DFT results

SiH2Cl2 adsorbed on the clean Cu(100) surface, 0.99 intact molecules per nm²; rev-vdW-DF2 (remark: at best metastable, as a reacted form is lower in r2SCAN+rVV10); shortest bond from adsorbate Si to surface Cu: 2.41 Å